Computed values

crystal  system  method  remark  result
CH₃F on a distorted clean cubic TaN(100) surface  non-dissociative adsorption, θ = 0.65 nm⁻²  r2SCAN+rVV10  the thin slab distorts; the surface is metastable, as it has a lower form; at best metastable, as a reacted form is lower in r2SCAN+rVV10  shortest bond from adsorbate F to surface Ta 2.31 Å; largest change in C-F bond length on adsorption 0.043 Å; largest change in C-H bond length on adsorption -0.004 Å
HF adsorbate on the clean (110) surface of tantalum  non-dissociative adsorption, θ = 0.81 nm⁻²  rev-vdW-DF2  at best metastable, as a reacted form is lower in r2SCAN+rVV10  shortest bond from adsorbate F to surface Ta 2.40 Å